Q: What does PET-OMat-S (machine-learned potential) give for AsBa2BiLi2 (P-6m2)?
A: The lowest Γ-point phonon frequency excluding acoustic modes (imaginary reported as negative) is 57.64 cm-1.

Q: What does DFT (r2SCAN) give for Ga4HfTi2 (Immm)?
A: The lowest Γ-point phonon frequency excluding acoustic modes (imaginary reported as negative) is 60.70 cm-1.

Q: What does PET-MAD-S 1.6 (machine-learned potential) give for F6GaPd (P-1)?
A: The lowest Γ-point phonon frequency excluding acoustic modes (imaginary reported as negative) is 137.9 cm-1.

Q: What does MACE-MPA-0 (machine-learned potential) give for C4MoSiTi2 (P3m1)?
A: The lowest Γ-point phonon frequency excluding acoustic modes (imaginary reported as negative) is 75.98 cm-1.

Task: estimate the SevenNet-l3i5 (machine-learned potential) result for BeCd5S6 (P3m1).
Answer: lowest Γ-point phonon frequency excluding acoustic modes (imaginary reported as negative) 23.56 cm-1

Task: estimate the PET-MAD-S 1.6 (machine-learned potential) result for AlCa2NS2 (Cmc21).
Answer: lowest Γ-point phonon frequency excluding acoustic modes (imaginary reported as negative) 103.0 cm-1

Q: What does PET-MAD-S 1.6 (machine-learned potential) give for Ag2BaPbZn (Imm2)?
A: The lowest Γ-point phonon frequency excluding acoustic modes (imaginary reported as negative) is 54.34 cm-1.

Task: estimate the SevenNet-l3i5 (machine-learned potential) result for Y3Au2Ag3 (P-62m).
Answer: lowest Γ-point phonon frequency excluding acoustic modes (imaginary reported as negative) 56.30 cm-1

Task: estimate the PET-OMAD-S (machine-learned potential) result for Y3In3ZrTe8 (R-3m).
Answer: lowest Γ-point phonon frequency excluding acoustic modes (imaginary reported as negative) 40.26 cm-1

Q: What does SevenNet-0 (machine-learned potential) give for Hf5Se4 (I4/m)?
A: The lowest Γ-point phonon frequency excluding acoustic modes (imaginary reported as negative) is 36.83 cm-1.

Task: estimate the DFT-PBEsol result for CrMoW2 (P4/mmm).
Answer: lowest Γ-point phonon frequency excluding acoustic modes (imaginary reported as negative) 125.0 cm-1

Task: estimate the r²SCAN+D3(BJ) result for C28H20N2O2S2 (P21/c) (P = 0.5 GPa).
Answer: lowest Γ-point phonon frequency excluding acoustic modes (imaginary reported as negative) 32.68 cm-1

Task: estimate the DFT-PBEsol result for MoRh2 (I4/mmm).
Answer: lowest Γ-point phonon frequency excluding acoustic modes (imaginary reported as negative) 140.5 cm-1

Q: What does SevenNet-l3i5 (machine-learned potential) give for CrN4WZr2 (C2/m)?
A: The lowest Γ-point phonon frequency excluding acoustic modes (imaginary reported as negative) is 29.78 cm-1.

Task: estimate the hybrid DFT (HSE06) result for MoZn5 (P-62m).
Answer: lowest Γ-point phonon frequency excluding acoustic modes (imaginary reported as negative) 101.1 cm-1

Task: estimate the DFT (LDA) result for Mo2S2SeTe (P3m1).
Answer: lowest Γ-point phonon frequency excluding acoustic modes (imaginary reported as negative) 31.51 cm-1

Task: estimate the SevenNet-l3i5 (machine-learned potential) result for NO2SrTa (Ima2).
Answer: lowest Γ-point phonon frequency excluding acoustic modes (imaginary reported as negative) -77.56 cm-1

Q: What does MACE-MPA-0 (machine-learned potential) give for Ge2LaNiRu (I-4m2)?
A: The lowest Γ-point phonon frequency excluding acoustic modes (imaginary reported as negative) is 78.25 cm-1.

Q: What does r²SCAN+D3(BJ) give for C18H12N2O2 (C2) (P = 2 GPa)?
A: The lowest Γ-point phonon frequency excluding acoustic modes (imaginary reported as negative) is 67.43 cm-1.

Task: estimate the PET-OMat-S (machine-learned potential) result for Ba3BiNa3Sb2 (P-62m).
Answer: lowest Γ-point phonon frequency excluding acoustic modes (imaginary reported as negative) 56.48 cm-1

Task: estimate the PET-MAD-S 1.6 (machine-learned potential) result for Al3CuRh4 (R-3m).
Answer: lowest Γ-point phonon frequency excluding acoustic modes (imaginary reported as negative) 127.5 cm-1

Q: What does MACE-MPA-0 (machine-learned potential) give for In2Pd3Sn3 (R-3m)?
A: The lowest Γ-point phonon frequency excluding acoustic modes (imaginary reported as negative) is -71.26 cm-1.

Task: estimate the DFT (r2SCAN) result for Nb2MoAl (Fm-3m).
Answer: lowest Γ-point phonon frequency excluding acoustic modes (imaginary reported as negative) 129.2 cm-1

Q: What does DFT-PBEsol give for GeMn16Pb (C2/m)?
A: The lowest Γ-point phonon frequency excluding acoustic modes (imaginary reported as negative) is 78.81 cm-1.

Task: estimate the DFT-PBEsol result for LaMgPS (R-3m).
Answer: lowest Γ-point phonon frequency excluding acoustic modes (imaginary reported as negative) 68.63 cm-1

Q: What does DFT (r2SCAN) give for KO3U (Pm-3m) (remark: doubtful)?
A: The lowest Γ-point phonon frequency excluding acoustic modes (imaginary reported as negative) is 120.2 cm-1.

Task: estimate the SevenNet-l3i5 (machine-learned potential) result for Ag4BaAs2 (R-3m).
Answer: lowest Γ-point phonon frequency excluding acoustic modes (imaginary reported as negative) 10.34 cm-1

Task: estimate the PET-OMAD-S (machine-learned potential) result for AlInNSb (Pmc21).
Answer: lowest Γ-point phonon frequency excluding acoustic modes (imaginary reported as negative) -77.58 cm-1

Task: estimate the SevenNet-l3i5 (machine-learned potential) result for AuCu8 (I4/mmm).
Answer: lowest Γ-point phonon frequency excluding acoustic modes (imaginary reported as negative) 97.66 cm-1

Task: estimate the DFT (LDA) result for KNaPRb (P63mc).
Answer: lowest Γ-point phonon frequency excluding acoustic modes (imaginary reported as negative) 53.60 cm-1

Task: estimate the DFT-PBEsol result for AgGa5In (P4/mmm).
Answer: lowest Γ-point phonon frequency excluding acoustic modes (imaginary reported as negative) 31.15 cm-1

Task: estimate the PET-MAD-S 1.6 (machine-learned potential) result for CdCu2Sb2Sr (P-3m1).
Answer: lowest Γ-point phonon frequency excluding acoustic modes (imaginary reported as negative) 45.79 cm-1